Simulation summary

Q: What does r²SCAN give for Sn3Ca2 (P4/mbm)?
A: The wavelength of the dip in R(λ) is 470 nm and the dip reflectivity R_dip is 45 %.

Q: What does r²SCAN give for PdMnTi4 (P4/mmm)?
A: The wavelength of the dip in R(λ) is 400 nm and the dip reflectivity R_dip is 48 %.

Q: What does r²SCAN give for Ga5Ba5Sb (P-6m2)?
A: The wavelength of the dip in R(λ) is 420 nm and the dip reflectivity R_dip is 45 %.

Task: estimate the r²SCAN result for Ga3CoBa (Pm-3m).
Answer: wavelength of the dip in R(λ) 740 nm and dip reflectivity R_dip 45 %

Q: What does r²SCAN give for Ru4Ba7O15Br2 (R-3m)?
A: The wavelength of the dip in R(λ) is 700 nm and the dip reflectivity R_dip is 9 %.

Task: estimate the r²SCAN result for Y3Au2Zn4 (C2/m).
Answer: wavelength of the dip in R(λ) 410 nm and dip reflectivity R_dip 31 %

Q: What does r²SCAN give for AuHf2ScN (P4/mmm)?
A: The wavelength of the dip in R(λ) is 660 nm and the dip reflectivity R_dip is 45 %.

Task: estimate the r²SCAN result for AlGaScLa (F-43m).
Answer: wavelength of the dip in R(λ) 480 nm and dip reflectivity R_dip 56 %